| compound | symmetry | system | method | remark | result |
|---|---|---|---|---|---|
| Pd1 Si1 Sr1 | P213, no. 198 | DFT-r2SCAN optimised crystal structure | r2SCAN + spin-orbit coupling + Boltzmann transport with a constant mean free path | the same calculation in r2SCAN missed its lab check | Hall carrier density at 295 K from the absolute value of the average Hall coefficient 0.544 ×10²² cm⁻³; Hall mobility μH at 295 K per nanometer of mean free path 2.77 cm2/V·s |
| gaseous nBuSH | - | name: 1-butanethiol | binary-encounter-Bethe (BEB) theory on Hartree-Fock orbitals with an ωB97M-V threshold | not checked against measurements | electron collisional ionisation rate coefficient in a Maxwellian plasma with kT_e = 2 eV 3.7e-16 m³/s; electron collisional ionisation rate coefficient in a Maxwellian plasma with kT_e = 3 eV 2.9e-15 m³/s; electron collisional ionisation rate coefficient in a Maxwellian plasma with kT_e = 5 eV 1.9e-14 m³/s; electron collisional ionisation rate coefficient in a Maxwellian plasma with kT_e = 10 eV 1e-13 m³/s |
| Al0.67Sc0.33N in the flat-layer P6_3/mmc-type hexagonal structure (planarity imposed), 8.33% of cation sites occupied by La | - | film constrained in plane to the (0001) net of the wurtzite phase, equibiaxial strain +2%, alloy modeled by one Al28Sc16La4N48 SQS | r2SCAN+rVV10 | the same calculation in HSE06 missed its lab check | calculated band gap Eg (counting any defect levels) 1.45 eV |
| MeCHO adsorbed on TiN(111), with a full layer of O in the places of the next N, and H on one O in three | - | 1.08 intact molecules per nm² | r2SCAN+rVV10 | an idealized termination | smallest H-acceptor separation among surface-donated O-H···O hydrogen bonds 1.70 angstrom; largest adsorption-induced change in C-O bond length 0.014 angstrom; largest adsorption-induced change in C-H bond length -0.008 angstrom; maximum adsorption-induced C–C bond length change -0.007 angstrom |
| nitrogen incorporated in place of oxygen in a low-density amorphous InGaZnO4 network (mass density 5.53 g/cm³) | - | threefold O site in the pristine host, with Ga at 1.86 Å, Zn at 1.96 Å and In at 2.11 Å | r²SCAN | a learned potential made the glass; not checked against measurements, and a related check on crystals missed; one site in one model | transition level ε(−/+) measured from the VBM 0.82 eV |
| HfZrO4 | Pc | N on O's site next to a vacancy of O, an ordered alloy, in its lowest form at each charge | HSE | the supercell may bias an open shell's anisotropy; its two charges lie on unlike sites or axes; not checked against measurements | ε(+1/0) − E_VBM at ΔV/V = -1.5% (hydrostatic) 4.007 eV; ε(+1/0) − E_VBM at ΔV/V = +1.5% (hydrostatic) 4.052 eV; (+1/0) charge transition level above the VBM at -2% biaxial strain in the (001) plane 4.007 eV; thermodynamic transition level ε(+1/0) relative to the valence band maximum, uniaxial stress along [100] giving -1% strain 4.019 eV; thermodynamic transition level ε(+1/0) relative to the valence band maximum, uniaxial stress along [100] giving +1% strain 4.040 eV |
| the aqueous cleavage of the Zr-O bond of Zr(OH)2F-OZr(OH)3 (a cluster model of ZrO2) by HF2⁻ | - | 3 further explicit waters, etchant at 1 mol/L, a path on which the metal first binds the new group | ωB97M-V/C-PCM//B3LYP-D4 | this method missed its lab check; the change with temperature is unreliable; the metal has fewer neighbors than in many solids, so may react far more easily than its film; the metal may hold too few waters; ωB97M-V's barriers on metals are below measured ones; forms with a further bridge, which can be much lower, were left out | lg(k/s⁻¹) per bond from Eyring theory at 80 °C and c(etchant) = 1 mol/L 2.4 |
| amorphous SiO2 with 4.1 OH per nm² | - | reaction Ru(tmm)(CO)3 → Ru(tmm)(CO)2* + CO (Ru(tmm)(CO)3 = tricarbonyl(trimethylenemethane)ruthenium), 1.45 nm² cell | rev-vdW-DF2//r2SCAN+rVV10 | r2SCAN+rVV10 missed its lab check on barriers; one patch of a glass that a learned potential made; the saddle may be that of another motion; the slab has a lower form | transition-state energy referenced to the reactants at infinite separation 1.09 eV |
| a free-standing (0001) film of 6 cation layers cut from wurtzite (P63mc) AlN | - | 2×2 cell, with 3 × (Cl⁻ added on the positive face and H⁺ added on the negative face) per 33 Å² cell | r2SCAN on r2SCAN+rVV10 geometries | not checked against measurements | specific surface energy (mean of both faces, relative to the crystal and free HCl at 0 K) 0.07 J/m^2; formation energy from bulk wurtzite (P63mc) and free HCl molecules at 0 K 12.5 meV per cation; E(products) − E(reactants) per pair of charges put on the faces when the bare slab takes up HCl -5.212 eV |
| gas-phase reaction In(OtBu)3 + H2S → In(OtBu)2(SH) + tBuOH | - | - | r2SCAN-D4//PBE0-D3(BJ) | not checked against measurements | heat of reaction at 298 K (ΔH, negative if exothermic) -50.9 kJ mol⁻¹ |
| am-In2O3 | - | In atom (bonded to 4 O and 1 H; to 4 O without the defect; 2.10 Å from the defect) at an O vacancy holding two H (charge 0; as two H on metals; the missing O was bonded to 4 In; nearest metals In at 2.0 Å, In at 2.1 Å, In at 2.9 Å, In at 3.2 Å and In at 3.6 Å) | LAK on r2SCAN geometries | such values missed their lab check, which had only other elements; a learned potential made the glass; the structure isn't a minimum in HSE06 | quadrupole coupling constant C_Q of ¹¹⁵In -129 MHz |
| vacancy-compensated Mg-doped wurtzite Al0.67Sc0.33N (Mg on 6.25% of cation sites, vacancies on 2.08% of N sites) | - | fully relaxed Al29Sc16Mg3N47 supercell, one special quasi-random structure | r2SCAN+rVV10 | - | effective coordination number of nitrogen 3.8; average bond distance of N to its bonded neighbors 1.952 angstrom |